Simulation summary

wurtzite AlN (#186), Cd_Al, charge -1, no free-carrier scattering, 1e20 defects/cm³, averaged over directions; r2SCAN + T-matrix and Boltzmann transport (remark: this method missed its lab check on dopants that give free carriers; the defect's scattering is probably a little low); lattice thermal conductivity κ_L at 200 K: 178 W/(m·K); lattice thermal conductivity κ_L at 400 K: 106 W/(m·K); lattice thermal conductivity κ_L at 600 K: 76.9 W/(m·K)
beta-Si3N4 (P63/m), Ge on Si's site, charge -2, Ge relaxed off the site, like an interstitial beside a vacancy, no free-carrier scattering, 1e20 defects/cm³, averaged over directions; HSE06 (partly with r2SCAN force constants) + T-matrix and Boltzmann transport (remark: the same calculation in r2SCAN missed its lab check on dopants that give free carriers; the defect's scattering is probably a little low; may not be converged in the phonon mesh; this method makes the pure crystal's conductivity far too high); lattice thermal conductivity κ_L at 200 K: 112 W/(m·K); lattice thermal conductivity κ_L at 400 K: 62.6 W/(m·K); lattice thermal conductivity κ_L at 600 K: 45.6 W/(m·K)
4H-SiC (#186), H_i, 4H polytype, charge -1, no free-carrier scattering, 1e20 defects/cm³, averaged over directions; PBEsol (partly with r2SCAN force constants) + T-matrix and Boltzmann transport (remark: the same calculation in r2SCAN missed its lab check on dopants that give free carriers; the defect's scattering is probably a little low); lattice thermal conductivity κ_L at 200 K: 498 W/(m·K); lattice thermal conductivity κ_L at 400 K: 190 W/(m·K); lattice thermal conductivity κ_L at 600 K: 121 W/(m·K)
corundum (Al2O3), Ni_Al, charge -1, 2 unpaired electrons, no free-carrier scattering, 1e20 defects/cm³, averaged over directions; r2SCAN + T-matrix and Boltzmann transport (remark: this method missed its lab check on dopants that give free carriers; the defect's scattering is probably a little low; leaves out scattering by the defect's spin or reorientation); lattice thermal conductivity κ_L at 200 K: 59.7 W/(m·K); lattice thermal conductivity κ_L at 400 K: 24.2 W/(m·K); lattice thermal conductivity κ_L at 600 K: 15.9 W/(m·K)
zinc-blende BP (F-43m), C on P's site, charge -1, no free-carrier scattering, 1e20 defects/cm³; HSE06 (partly with r2SCAN force constants) + T-matrix and Boltzmann transport (remark: the same calculation in r2SCAN missed its lab check on dopants that give free carriers; from a small supercell, whose images affect the defect strongly); lattice thermal conductivity κ_L at 200 K: 693 W/(m·K); lattice thermal conductivity κ_L at 400 K: 284 W/(m·K); lattice thermal conductivity κ_L at 600 K: 183 W/(m·K)
zinc-blende AlP (#216), P vacancy, charge +3, no free-carrier scattering, 1e20 defects/cm³; HSE06 (partly with r2SCAN force constants) + T-matrix and Boltzmann transport (remark: the same calculation in r2SCAN missed its lab check on dopants that give free carriers; the defect's scattering is probably a little low; a lower structure may have been missed; this charge state may not be the stable one); lattice thermal conductivity κ_L at 200 K: 48.9 W/(m·K); lattice thermal conductivity κ_L at 400 K: 29.8 W/(m·K); lattice thermal conductivity κ_L at 600 K: 22.4 W/(m·K)
zinc indium gallium oxide ZnInGaO4 (#160), As_Ga, ordered model, charge +2, no free-carrier scattering, 1e20 defects/cm³, averaged over directions; HSE06 (partly with r2SCAN force constants) + T-matrix and Boltzmann transport (remark: the same calculation in r2SCAN missed its lab check on dopants that give free carriers; the defect's scattering is probably a little low; the real, disordered material conducts heat much less well); lattice thermal conductivity κ_L at 200 K: 37.8 W/(m·K); lattice thermal conductivity κ_L at 400 K: 16.3 W/(m·K); lattice thermal conductivity κ_L at 600 K: 10.5 W/(m·K)
ZB GaAs, Y_Ga, neutral, 1e20 defects/cm³; HSE06 (partly with r2SCAN force constants) + T-matrix and Boltzmann transport (remark: the same calculation in r2SCAN missed its lab check; from a small supercell, whose images affect the defect strongly); lattice thermal conductivity κ_L at 200 K: 31.3 W/(m·K); lattice thermal conductivity κ_L at 400 K: 18.2 W/(m·K); lattice thermal conductivity κ_L at 600 K: 12.9 W/(m·K)
corundum-type Ga2O3, P_O, charge -1, no free-carrier scattering, 1e20 defects/cm³, averaged over directions; r2SCAN + T-matrix and Boltzmann transport (remark: this method missed its lab check on dopants that give free carriers; the defect's scattering is probably a little low); lattice thermal conductivity κ_L at 200 K: 19.1 W/(m·K); lattice thermal conductivity κ_L at 400 K: 9.74 W/(m·K); lattice thermal conductivity κ_L at 600 K: 6.71 W/(m·K)
rock-salt MgO, F_i, charge -1, no free-carrier scattering, 1e20 defects/cm³; PBEsol (partly with r2SCAN force constants) + T-matrix and Boltzmann transport (remark: the same calculation in r2SCAN missed its lab check on dopants that give free carriers; the defect's scattering is probably a little low; may not be converged in the phonon mesh); lattice thermal conductivity κ_L at 200 K: 48.0 W/(m·K); lattice thermal conductivity κ_L at 400 K: 28.1 W/(m·K); lattice thermal conductivity κ_L at 600 K: 19.2 W/(m·K)
Si-I, Br_Si, charge +1, no free-carrier scattering, 1e20 defects/cm³; PBEsol (partly with r2SCAN force constants) + T-matrix and Boltzmann transport (remark: the same calculation in r2SCAN missed its lab check on dopants that give free carriers; rough, as its electronic state depends on the k-points); lattice thermal conductivity κ_L at 200 K: 73.1 W/(m·K); lattice thermal conductivity κ_L at 400 K: 42.0 W/(m·K); lattice thermal conductivity κ_L at 600 K: 30.3 W/(m·K)
zinc-blende GaP (F-43m), C on P's site, charge -1, no free-carrier scattering, 1e20 defects/cm³; HSE06 (partly with r2SCAN force constants) + T-matrix and Boltzmann transport (remark: the same calculation in r2SCAN missed its lab check on dopants that give free carriers; the defect's scattering is probably a little low); lattice thermal conductivity κ_L at 200 K: 128 W/(m·K); lattice thermal conductivity κ_L at 400 K: 62.8 W/(m·K); lattice thermal conductivity κ_L at 600 K: 40.5 W/(m·K)
BN (F-43m), As on B's site, neutral, 1e20 defects/cm³; r2SCAN + T-matrix and Boltzmann transport (remark: this method missed its lab check); lattice thermal conductivity κ_L at 200 K: 402 W/(m·K); lattice thermal conductivity κ_L at 400 K: 225 W/(m·K); lattice thermal conductivity κ_L at 600 K: 198 W/(m·K)
bixbyite In2O3, Zn_In, C2-symmetric In site, charge -1, no free-carrier scattering, 1e20 defects/cm³; r2SCAN + T-matrix and Boltzmann transport (remark: this method missed its lab check on dopants that give free carriers; the defect's scattering is probably a little low); lattice thermal conductivity κ_L at 200 K: 21.7 W/(m·K); lattice thermal conductivity κ_L at 400 K: 9.37 W/(m·K); lattice thermal conductivity κ_L at 600 K: 6.22 W/(m·K)
Ge-I, Rh_Ge, charge -1, no free-carrier scattering, 1e20 defects/cm³; r2SCAN + T-matrix and Boltzmann transport (remark: this method missed its lab check on dopants that give free carriers; rough, as its electronic state depends on the k-points); lattice thermal conductivity κ_L at 200 K: 29.0 W/(m·K); lattice thermal conductivity κ_L at 400 K: 19.1 W/(m·K); lattice thermal conductivity κ_L at 600 K: 14.4 W/(m·K)
zinc-blende InP, Re_In, neutral, 1e20 defects/cm³; PBEsol (partly with r2SCAN force constants) + T-matrix and Boltzmann transport (remark: the same calculation in r2SCAN missed its lab check; from a small supercell, whose images affect the defect strongly); lattice thermal conductivity κ_L at 200 K: 39.5 W/(m·K); lattice thermal conductivity κ_L at 400 K: 20.6 W/(m·K); lattice thermal conductivity κ_L at 600 K: 13.4 W/(m·K)
zinc-blende Ge0.5Si0.5 (#216), Sb_Si, ordered model, charge +1, no free-carrier scattering, 1e20 defects/cm³; PBEsol (partly with r2SCAN force constants) + T-matrix and Boltzmann transport (remark: the same calculation in r2SCAN missed its lab check on dopants that give free carriers; the real, disordered material conducts heat much less well); lattice thermal conductivity κ_L at 200 K: 68.9 W/(m·K); lattice thermal conductivity κ_L at 400 K: 39.0 W/(m·K); lattice thermal conductivity κ_L at 600 K: 28.0 W/(m·K)
cubic AlAs, As vacancy, charge +1, no free-carrier scattering, 1e20 defects/cm³; PBEsol (partly with r2SCAN force constants) + T-matrix and Boltzmann transport (remark: the same calculation in r2SCAN missed its lab check on dopants that give free carriers; the defect's scattering is probably a little low; a lower structure may have been missed; this charge state may not be the stable one; rough, as an atom is too loosely held to be harmonic); lattice thermal conductivity κ_L at 200 K: 19.8 W/(m·K); lattice thermal conductivity κ_L at 400 K: 13.5 W/(m·K); lattice thermal conductivity κ_L at 600 K: 10.4 W/(m·K)
C (#227), Mg_i, neutral, 1e20 defects/cm³; HSE06 (partly with r2SCAN force constants) + T-matrix and Boltzmann transport (remark: the same calculation in r2SCAN missed its lab check; from a small supercell, whose images affect the defect strongly); lattice thermal conductivity κ_L at 200 K: 1170 W/(m·K); lattice thermal conductivity κ_L at 400 K: 441 W/(m·K); lattice thermal conductivity κ_L at 600 K: 363 W/(m·K)
zinc-blende InAs (F-43m), Mg on In's site, charge -1, no free-carrier scattering, 1e20 defects/cm³; r2SCAN + T-matrix and Boltzmann transport (remark: this method missed its lab check on dopants that give free carriers; the defect's scattering is probably a little low; the change in the bonds probably reaches beyond the atoms calculated; the host's gap nearly or wholly closes in this functional); lattice thermal conductivity κ_L at 200 K: 25.7 W/(m·K); lattice thermal conductivity κ_L at 400 K: 13.2 W/(m·K); lattice thermal conductivity κ_L at 600 K: 8.48 W/(m·K)
monoclinic ZrO2, C_Zr, neutral, C relaxed off the site, like an interstitial beside a vacancy, 1e20 defects/cm³, averaged over directions; PBEsol (partly with r2SCAN force constants) + T-matrix and Boltzmann transport (remark: the same calculation in r2SCAN missed its lab check; the host's anharmonic force constants fit less well than usual); lattice thermal conductivity κ_L at 200 K: 11.3 W/(m·K); lattice thermal conductivity κ_L at 400 K: 6.46 W/(m·K); lattice thermal conductivity κ_L at 600 K: 4.75 W/(m·K)
wurtzite GaN (#186), H_i, charge -1, no free-carrier scattering, 1e20 defects/cm³, averaged over directions; PBEsol (partly with r2SCAN force constants) + T-matrix and Boltzmann transport (remark: the same calculation in r2SCAN missed its lab check on dopants that give free carriers; the defect's scattering is probably a little low); lattice thermal conductivity κ_L at 200 K: 228 W/(m·K); lattice thermal conductivity κ_L at 400 K: 114 W/(m·K); lattice thermal conductivity κ_L at 600 K: 77.2 W/(m·K)